DFT results

DFT-r2SCAN gives Rh2PtZn (Cm) a Drude plasma frequency of 5.21 eV, a vF,rms of 4.24 ×10⁵ m/s, an interconnect figure of merit ρλ of 8.73 ×10⁻¹⁶ Ω m², an ωp,min of 3.53 eV, a ħω_p (max) of 6.48 eV and a resistivity–mean free path product along the best axis of 5.73 ×10⁻¹⁶ Ω m².